* Cl6Cs2IrNa (Fm-3m), -0.8% strain applied along the [110] axis: HSE06 computed band-gap energy 3.07 eV
* CoNi2PtSi2 (P4mm): PBEsol C33 393.1 GPa, C44 67.92 GPa, polycrystalline Poisson's ratio ν (Hill average) 0.362, vL (polycrystal) 5.658 km s⁻¹, transverse elastic wave velocity in the polycrystal 2.628 km s⁻¹, Debye temperature (elastic) 387.3 K